{"compound": "lutetium monosilicide", "space_group": "Cmcm, no. 63", "system": "Lu(i) defect", "method": "DFT (r2SCAN)", "remark": "not checked against measurements; its lowest form is Lu on Si's site plus Si interstitial", "migration volume (along a) [Å³]": -4.0, "Vineyard attempt frequency (along a) [THz]": 2.1}